* amorphous SiO$_{2}$ with 4.1 OH groups/nm², Si atom (in C2H7O3Si; bonded to 3 O, and to O of the surface) of the adsorbed product of the step O-Si(OMe)3* + H2O → O-Si(OH)(OMe)2* + MeOH (earlier: Si(OMe)4 binds at O-H and loses OMe as MeOH), surface coverage 0.69 nm⁻²: r2SCAN on r2SCAN+rVV10 geometries (remark: one small patch, and a learned potential made the glass; the surface is metastable, as it has a lower form; the product may have lower forms) ground-state Bader charge of Si 3.21 e, Si Bader charge (core-hole state, incl. hole charge) 3.45 e, number of electrons gained by the adsorbate on core-hole formation from Bader analysis, which overestimates the charge transfer 0.23
* P21/c monoclinic ZrO$_{2}$ with cation-site Gd (12.5%) and anion-site F (6.25%), unstressed, disorder represented by a single Zr$_{28}$Gd$_{4}$O$_{60}$F$_{4}$ quasirandom cell: HSE06 on r2SCAN+rVV10 geometries (remark: not checked against measurements) energy above the polar orthorhombic phase (Pca2_1) -50.3 meV per formula unit
* Cs adatom defect in free-standing monolayer MoS$_{2}$ (2H phase): r2SCAN+rVV10 with spin–orbit coupling (remark: a shallow level, mostly set by the cell's size; depends on the cell's size; such values missed their lab check) (0/+1) level relative to the valence band maximum 1.37 eV, (0/+1) level's depth below the conduction band minimum 0.36 eV, ε(+1/0) vs. vacuum -4.75 eV
* amorphous In-Ga-Zn oxide (In:Ga:Zn = 2:1:2), O atom (neighbours Ga at 1.86 Å (which has 5 O), Zn at 1.89 Å (5 O), Zn at 1.90 Å (4 O); 3.94 Å from the defect) at an O vacancy (charge +2; the missing O was bonded to 3 In and 1 Zn; nearest metals Zn at 2.0 Å, In at 2.2 Å, In at 2.6 Å, Zn at 2.8 Å and In at 3.2 Å): DFT-r2SCAN (remark: not checked against measurements; a learned potential made the glass; without the cell's charged background, about 0.2 eV higher per unit of positive charge; with the core hole its sign may differ) initial-state ΔBE(O 1s) vs. the O mean in the defect-free film -0.52 eV, defect-induced initial-state shift in the O 1s binding energy of the same atom -0.53 eV
* clean TiN(100) surface, surface Ti atom (bonded to 5 N, and to C of the adsorbate; 0.1 Å above the adsorbate-free surface's top heavy atom) beside the adsorbed product of the step AlEt3 → AlEt2* + Et*, surface coverage 0.86 nm⁻²: PBEsol ΔSCF on r2SCAN+rVV10 geometries (remark: its lab check passed, but had no case like this; its calibration, in a metal, may not carry over; the product may have lower forms) Ti 2p3/2 core-level binding energy relative to E$_{F}$ (calibrated against one experimental peak) 454.96 eV
* bare anatase TiO2(101), N atom (in C2H6N; bonded to 2 C, and to Ti of the surface; one of 2 alike) of the adsorbed product of the step Hf(NMe2)3* → Hf(NMe2)2* + NMe2* (earlier: Hf(NMe2)4 dissociates at its bond to NMe2), coverage 0.86 per nm²: r2SCAN on r2SCAN+rVV10 geometries (remark: the product may have lower forms) ground-state Bader charge of N -1.24 e, N Bader charge (core-hole state, incl. hole charge) -1.18 e, number of electrons gained by the adsorbate on core-hole formation from Bader analysis, which overestimates the charge transfer 0.37, initial-state N 1s CLS range over like atoms (max − min) 0.14 eV
* amorphous Ga2O3, Ga atom (with a share of the trapped electrons; neighbours O at 1.90, 1.92 and 1.93 Å; nearest metal Ga at 2.42 Å; 1.56 Å from the defect) at an O vacancy with one H 2.1 Å away (charge -1; as H on metal; the missing O was bonded to 3 Ga; the metals nearest to the vacant site are Ga at 1.4 Å, Ga at 1.6 Å, Ga at 2.2 Å, Ga at 3.2 Å and Ga at 3.6 Å): DFT-r2SCAN (remark: such values missed their lab check; a learned potential made the glass; metals trap two of the electrons) C_Q (e²qQ/h) of ⁷¹Ga 33.3 MHz, η (EFG) 0.70
* (CH3)2NNH2 adsorbed on Ir(111) already carrying 7.8 CO adsorbates per square nanometre, simulation cell of 1.03 nm² in the surface plane: rev-vdW-DF2 (remark: this method missed its lab check on clean surfaces; the layer rearranges into a higher form than its reference, and a lower one may exist) E$_{ad}$ (negative = bound) -1.21 eV, ΔE$_{ads}$ relative to the clean surface (positive = weaker adsorption) 0.63 eV
* heavily Ga-doped Si$_{3}$Ge (P-4m2) with 0.694% substitution on the Si sublattice (2.5×10²⁰ cm⁻³), ordered alloy host, neutral dopants in a periodic supercell, site with 2 Si and 2 Ge neighbors, lattice fixed at undoped r2SCAN values, C$_{2v}$ site, without spin-orbit coupling: LAK on r2SCAN geometries (remark: not checked against measurements; another form is close in energy, and other methods may prefer it) energy of the lowest VBM-derived level in the doped crystal relative to the undoped VBM -0.250 eV, VBM spectral weight (lowest split component) 8 %, shift of the second-lowest VBM sublevel (doped − undoped) 0.069 eV, spectral weight of the second-lowest VBM-derived level 90 %
* a free-standing (-111) film of 6 cation layers cut from monoclinic (P21/c) Hf0.5Zr0.5O2, Hf and Zr in alternate planes, bare, doped with 1 Zn for Hf and 1 O vacancy per 44 Å² cell, dopants in the middle layers: r2SCAN+rVV10 (remark: not checked against measurements) ECN_av(Zn) 4.6, average bond length around zinc 2.077 Å, mean Zn Bader charge 1.36 e, d$_{min}$(Zn–V_O) 2.27 Å, mean bond-vector change far from the dopant atoms 0.05 Å
* wurtzite GaN (P6$_{3}$mc, #186), pair made of a Mn dopant on a Ga site and an As dopant on a N site (Mn$_{\mathrm{Ga}}$–As$_{\mathrm{N}}$), charge +1, spin 3/2, about Cs symmetry, nucleus: Ga with 4 N at 1.91 to 1.97 Å, 2.84 Å from the atom with the most spin, mean of 2 alike: PBEsol on HSE06 geometries (remark: the isotropic part lacks core polarization) isotropic hyperfine parameter a(⁶⁹Ga) 16.6 MHz, axial hyperfine coupling constant b of ⁶⁹Ga (with A∥ = a + 2b) 1.26 MHz
* Si3N4 on Si(001), N atom (bonded to 3 Si at 1.75 to 1.77 Å; 2.2 Å from the defect's centre; 4.4 Å into the amorphous Si3N4 from the interface) at interstitial H (charge -1; 4.6 Å into the amorphous Si3N4 from the interface) in a stack: PBEsol ΔSCF on HSE06 geometries (remark: atoms' shifts narrowly missed their lab check; one small model of the interface) N 1s core-level shift relative to the same atom in the defect-free structure -0.33 eV, initial-state contribution to the N 1s core-level shift relative to the same atom without the defect -0.31 eV, N 1s chemical shift due to final-state effects, relative to the same atom in the defect-free system -0.02 eV